DFT results

Ti3Sb on 4H-SiC(000-1)
functional: r2SCAN meta-GGA
interface energy: 0.93 J m-2

Si (100)/Y3Si5 interface, with Mo segregated at the interface
functional: r²SCAN with HSE06 band edges
remark: this method failed its lab check
Schottky barrier to the conduction band: 0.47 eV
Schottky barrier to the valence band: 0.65 eV

InAs (100) grown on Si (100)
functional: r²SCAN+rVV10
smallest cross-interface atomic separation: 2.33 Å
interface dipole (ID): 0.65 eV

Ba0.5Ca0.5GeO3/NaNbO3 on Ba0.5Ca0.5GeO3(001)
functional: a dielectric-dependent hybrid+SOC
valence band offset Ev(Ba0.5Ca0.5GeO3) − Ev(NaNbO3): 0.179 eV
calculated Eg(Ba0.5Ca0.5GeO3): 2.394 eV
calculated Eg(NaNbO3): 3.537 eV

Sb2Te2Se (0001) grown on zinc-blende BN (110)
functional: r²SCAN+rVV10
interfacial work of separation: 0.35 J m-2
smallest cross-interface atomic separation: 3.36 Å
interface dipole (ID): -0.17 eV

MgSiAs2 (100) grown on MnPS3 (001)
functional: r²SCAN+rVV10
interfacial work of separation: 0.31 J m-2
smallest cross-interface atomic separation: 2.85 Å
interface dipole (ID): 0.44 eV

SnSb2Te4 on Sb2Te2Se
functional: r²SCAN+rVV10 with HSE06 band edges
remark: this method failed a lab check: barrier for holes
valence band offset Ev(Sb2Te2Se) − Ev(SnSb2Te4): -0.102 eV

IrGe (001) grown on zinc-blende BN (100)
functional: r²SCAN+rVV10
smallest cross-interface atomic separation: 1.89 Å
interface dipole (ID): 0.29 eV